compound; symmetry; case; functional; minimum phonon frequency over q-points commensurate with a small supercell at a tensile strain of 12.5% (excluding acoustic modes at Γ, imaginary given as negative) [THz]
boron arsenide; #216; constant hydrostatic P = −2 GPa, tension ∥ [111], other σij relaxed, σ and ε referenced to the state under P alone; r2SCAN meta-GGA; 4.40